Hf2SSe2Te (P3m1), uniaxially strained by +1.5% along [11-20], zero transverse strain by r2SCAN+D3(BJ) => DOS within ~0.2 eV of EF 0.159 states/eV per atom, E_strained − E_unstrained 2.033 meV/atom, applied uniaxial stress (σ > 0 for tension) 1.676 GPa
TiTaWPt (P4mm) by PBEsol => DOS within ~0.2 eV of EF 0.685 states/eV per atom, average Fermi velocity 3.786 10⁵ m/s, modulus of rigidity (Hill average) 69.96 GPa, Hill Young's modulus EH 190.8 GPa, stiffness matrix element C11 325.6 GPa, stiffness matrix element C12 208.2 GPa
Mg2PtSi (P63/mmc), on the lattice of Mg2PtAl by HSE06 => DOS within ~0.2 eV of EF 0.173 states/eV per atom
GaNZr2 (R-3m), in the unit cell of Ti2GaN by r2SCAN => DOS within ~0.2 eV of EF 0.266 states/eV per atom, average Fermi velocity 6.144 10⁵ m/s, Drude plasma energy ħω_p averaged over directions 4.852 eV, in-plane Drude plasma frequency 4.964 eV, intraband plasma energy for polarisation parallel to the c axis 4.620 eV, (ρλ)_avg over directions 14.17 10⁻¹⁶ Ω m²
PRuSr (P4/nmm) by HSE06 => DOS within ~0.2 eV of EF 0.427 states/eV per atom
CrMoN (P4/nmm) by SCAN => DOS within ~0.2 eV of EF 0.424 states/eV per atom
BaCuLaO4 (I4mm), +2% isotropic strain within the (001) plane by LAK => DOS within ~0.2 eV of EF 0.233 states/eV per atom
NTa2Ti (P4/nmm) by HSE06 => DOS within ~0.2 eV of EF 0.377 states/eV per atom
Al4BiSb3 (I4mm) by HSE06+D3(BJ) => DOS within ~0.2 eV of EF 0.130 states/eV per atom
NbPd4 (I4/m), -0.5% biaxial strain in the (001) plane by LAK => DOS within ~0.2 eV of EF 0.674 states/eV per atom
SrMgIrGa (R3m), on the lattice of SrMgNiGa by r2SCAN => DOS within ~0.2 eV of EF 0.529 states/eV per atom, Drude plasma energy ħω_p averaged over directions 4.620 eV, in-plane Drude plasma frequency 5.520 eV, intraband plasma energy for polarisation parallel to the c axis 1.759 eV, (ρλ)_avg over directions 16.11 10⁻¹⁶ Ω m², basal-plane ρλ 11.73 10⁻¹⁶ Ω m²
In3Te4 (R-3m), -1% isotropic strain within the (0001) plane by rVV10 => DOS within ~0.2 eV of EF 0.266 states/eV per atom, E_strained − E_unstrained 1.206 meV/atom, average in-plane normal stress (+ tensile, − compressive) -0.641 GPa
Sc3Pt2In (P4/mmm) by vdW-DF-C09 => DOS within ~0.2 eV of EF 0.692 states/eV per atom
NS3Y4 (I4/mmm) by HSE06 => DOS within ~0.2 eV of EF 0.308 states/eV per atom
AlMnNiW (F-43m) by PBEsol => DOS within ~0.2 eV of EF 1.155 states/eV per atom, average Fermi velocity 2.520 10⁵ m/s
SrZn5 (P6/mmm) by r2SCAN (remark: doubtful) => DOS within ~0.2 eV of EF 0.326 states/eV per atom